Calculations on Ir₂VTi [Cmcm] with r2SCAN yield a D_calc of 14.01 g/cm^3, a formation energy with respect to competing phases of -7 meV atom⁻¹, a cohesive energy Ec of 6.70 eV/atom and a density of states at the Fermi level of 0.55 per eV per atom.